Calculated properties

formula & space group & system & functional & remark & result \\
\hline
w-aluminum nitride & - & ruthenium incorporated on the aluminum sublattice, charge -2, spin 3/2, about C3v symmetry, nucleus: Al with 4 N at 1.82 to 1.93 Å, 2.91 Å from the atom with the most spin, mean of 3 alike & HSE06 & - & quadrupole coupling eQVzz/h of ²⁷Al -6.74 MHz; field-gradient asymmetry η 0.62; net spin on the atom (in its Voronoi cell) 0.014 electrons; net s spin on the atom (in its PAW sphere) 0.001 electrons; net p spin on the atom (in its PAW sphere) 0.001 electrons; net d spin on the atom (in its PAW sphere) 0.002 electrons \\
OH-terminated α-cristobalite SiO₂(101) with 4.9 single Si-OH groups per nm² & - & band of the O-H stretch of weakly hydrogen-bonded OH bonded to Si (the 2nd highest in wavenumber of 3 such; one mode per cell) at the reacting site after the step O-H* + HfI4 → O-HfI3* + HI, lateral cell size 1.6 nm² & PBEsol & the product may have lower forms & mean length of the stretching bonds 0.983 Å \\
BBr₂OH + H₂O → BBr(OH)₂ + HBr (gas-phase protonolysis) & - & - & r²SCAN-D4//ωB97X-D3(BJ) & the same calculation in ωB97M-V missed its lab check on activation energies & activation enthalpy at 298 K (from separated reactants, singlet path) 13.9 kJ/mol \\
baddeleyite (zirconia) & - & pair made of fluorine incorporated on the oxygen sublattice and titanium incorporated on the zirconium sublattice, S = 1/2 center of charge 0 and roughly C1 symmetry, on the O site coordinated by 3 Zr at 2.09 Å on average & PBEsol on HSE06 geometries & - & net spin on all the F atoms 0.01 electrons; net spin on all the O atoms 0.10 electrons; net spin on all the Ti atoms 0.80 electrons; net spin on all the Zr atoms 0.09 electrons \\
Hf on Si's site near the interface of HfO2 on Si(001) & - & 0.4 Å into the amorphous HfO2 from interface 2, the lower (001) face of Si against HfO2, at a site bonded to 2 O + 2 Si & TASK & one site in one model; includes a wider rearrangement of the stack; the same calculation in HSE06 missed its lab check & effective correlation energy U (charge 0) 1.29 eV \\
bare Ru(0001) surface & - & band of the antisymmetric Ti-N stretch of N bonded to two C, Ru and Ti (mixed with the skeletal bend at N bonded to two C, Ru and Ti; one mode per cell) at the reacting site after the step Ti(NMe2)4 → Ti(NMe2)3* + NMe2*, lateral cell size 1.0 nm² & r²SCAN+rVV10 & such values missed their lab check in r2SCAN+rVV10; the product may have lower forms & harmonic wavenumber 541 cm-1; harmonic wavenumber with D in place of H 486 cm-1 \\
amorphous multicomponent oxide with In, Ga and Zn cations in a mole ratio of 4:2:3 & - & metal with a share of the trapped electrons at an O vacancy holding one H (charge -1; with two electrons trapped on metals) & LAK on r²SCAN geometries & such values missed their lab check, which had only other elements; a learned potential made the glass; most sites may ionize in a larger cell; some sites include a lasting rearrangement of the glass; most sites are probably less stable than at charge +1 & size of the quadrupole coupling C_Q of ¹¹⁵In (mean over the 10 sites where it's bonded to 4 O) 242 MHz; size of the quadrupole coupling C_Q of ¹¹⁵In (mean over the 5 sites where it's bonded to 5 O) 212 MHz \\
In₂O₃ (amorphous) & - & In atom (bonded to 5 O; 2.22 Å from the defect) at an O vacancy (charge +2; the missing O was bonded to 3 In; nearest metals In at 2.2 Å, In at 2.3 Å, In at 2.4 Å, In at 3.1 Å and In at 3.2 Å) & r2SCAN & not checked against measurements; a learned potential made the glass; without the cell's charged background, about 0.2 eV higher per unit of positive charge; with the core hole its sign may differ & initial-state In 1s binding-energy shift (relative to its element's mean in the defect-free film) 0.29 eV; initial-state In 1s binding-energy shift (relative to the same atom without the defect) 0.43 eV \\
reaction Hf(CH3O)(MeCp)2(CH3)(NH2)* → Hf(CH3O)(MeCp)2(CH3)(NH)* + H* on Hf/N-terminated HfN(100) & - & - & rev-vdW-DF2 & this method missed its lab check; DFT didn't follow the whole path & activation barrier from the adsorbed reactant 1.12 eV \\
MoO(OH)Br₂ adsorbed on the (110) facet of Mo₅Si₃ with Si as the terminating layer & - & - & rev-vdW-DF2 & some starts fell apart, so it may be short-lived & longest Mo-O bond length within the adsorbate 2.29 Å; O-H bond length within the adsorbate 0.98 Å \\
reaction SiHCl₃* → SiHCl₂* + Cl* on Si-terminated IrSi(011) (axes b < a < c) precovered with 19.1 Ir per nm² & - & simulation cell of 1.57 nm² in the surface plane & optB88-vdW//rev-vdW-DF2 & the same calculation in rev-vdW-DF2 missed its lab check on clean surfaces' barriers; an adsorbed state may be short-lived; the surface itself rearranges; the saddle is mainly another motion than the bond's breaking & reverse activation barrier from the separately adsorbed products 1.89 eV \\
SiC & P63mc & V on Si's site at the C core of the Frank partial of vacancy type, 4H polytype, Burgers vector 1/4[0001], line along ⟨11-20⟩, fault plane (0001), lowest core structure found, one defect per 12.3 Å of line & r2SCAN & - & distance from V to its nearest atom (in the bulk, charge 0) 1.96 Å; Löwdin charge of V (in the bulk, charge 0) 1.13 e; Hirshfeld moment of V (in the bulk, charge 0) 0.92 μB; relaxation volume (in the bulk, charge 0) 3.9 Å³ \\